DFT results

Ca2MgPd4Si3 (space group P-4m2); r²SCAN; Ca-3d N(E_F) per eV per Ca atom: 0.44; Pd-4d N(E_F) per eV per Pd atom: 0.27; Si-3p N(E_F) per eV per Si atom: 0.70
PbTe (space group Cm); r2SCAN+rVV10; conduction-band density-of-states effective mass: 0.48 m₀; CB effective density of states at 300 K: 8.4e+18 per cm³; energy of the next conduction band above the lowest one: 1.20 eV; hole effective mass m_h*: 0.52 m₀; DOS effective mass m*_DOS (holes): 1.8 m₀; valence-band effective DOS at 300 K: 6.1e+19 per cm³ [measured: PbTe (halite, Fm-3m): hole mass = 0.14 m_e (density-of-states)]